Calculated properties

RPBE predicts that ruthenium (P6<sub>3</sub>/mmc) (shear plane (11-22), shear direction [-1-123], remaining stresses zero) has a τ<sub>true</sub> at shear strain γ = 1.4% of 2.78 GPa, a τ<sub>true</sub> at shear strain γ = 3.5% of 6.94 GPa and a τ<sub>true</sub> at shear strain γ = 7% of 13.6 GPa.
DFT (r2SCAN) gives rhenium (P6<sub>3</sub>/mmc) (shear plane (0001), shear direction [2-1-10], remaining stresses zero) (remark: in r2SCAN the structure is unstable, or nearly so, even before it's strained) a τ<sub>true</sub> at shear strain γ = 14% of 16.8 GPa and a τ<sub>true</sub> at shear strain γ = 17.5% of 15.4 GPa.
DFT-PBEsol gives ruthenium monosilicide (Pm-3m) (shear plane (110), shear direction [001], remaining stresses zero) a τ<sub>true</sub> at shear strain γ = 1.4% of 1.09 GPa, a τ<sub>true</sub> at shear strain γ = 3.5% of 2.94 GPa, a τ<sub>true</sub> at shear strain γ = 7% of 6.40 GPa and a τ<sub>true</sub> at shear strain γ = 10.5% of 9.79 GPa.
DFT (r2SCAN) predicts that copper(I) iodide (F-43m) (shear plane (111), shear direction [-1-12], remaining stresses zero) has a τ<sub>true</sub> at shear strain γ = 21% of 3.07 GPa, a τ<sub>true</sub> at shear strain γ = 24.5% of 3.60 GPa, a τ<sub>true</sub> at shear strain γ = 28% of 4.03 GPa, a τ<sub>true</sub> at shear strain γ = 29.8% of 4.15 GPa and a τ<sub>true</sub> at shear strain γ = 31.5% of 4.11 GPa.
RPBE gives equiatomic iron-cobalt (Pm-3m) (shear plane (112), shear direction [-1-11], remaining stresses zero) a τ<sub>true</sub> at shear strain γ = 18.7% of 7.43 GPa, a τ<sub>true</sub> at shear strain γ = 21% of 7.28 GPa and a τ<sub>true</sub> at shear strain γ = 24.5% of 6.46 GPa.
DFT-PBEsol gives ZnTe (F-43m) (in shear on (111) along [11-2], other stresses relaxed) a τ<sub>true</sub> at shear strain γ = 21% of 2.58 GPa, a τ<sub>true</sub> at shear strain γ = 24.5% of 2.77 GPa, a τ<sub>true</sub> at shear strain γ = 28% of 2.92 GPa, a τ<sub>true</sub> at shear strain γ = 31.5% of 3.03 GPa, a τ<sub>true</sub> at shear strain γ = 35% of 3.12 GPa and a τ<sub>true</sub> at shear strain γ = 38.5% of 3.16 GPa.
RPBE predicts that diplatinum silicide (I4/mmm) (shear plane (011), shear direction [11-1], remaining stresses zero) has a τ<sub>true</sub> at shear strain γ = 1.4% of 0.85 GPa, a τ<sub>true</sub> at shear strain γ = 2.4% of 1.53 GPa, a τ<sub>true</sub> at shear strain γ = 3% of 1.88 GPa, a τ<sub>true</sub> at shear strain γ = 3.5% of 2.23 GPa, a τ<sub>true</sub> at shear strain γ = 4.4% of 2.76 GPa and a τ<sub>true</sub> at shear strain γ = 5.2% of 3.08 GPa.
DFT (r2SCAN) gives TiSi2 (P6222) (C40 structure, in shear on (0001) along [-12-10], other stresses relaxed) a τ<sub>true</sub> at shear strain γ = 1.4% of 1.42 GPa, a τ<sub>true</sub> at shear strain γ = 3.5% of 3.51 GPa, a τ<sub>true</sub> at shear strain γ = 7% of 6.80 GPa, a τ<sub>true</sub> at shear strain γ = 10.5% of 9.54 GPa, a τ<sub>true</sub> at shear strain γ = 14% of 11.6 GPa and a τ<sub>true</sub> at shear strain γ = 17.5% of 13.1 GPa.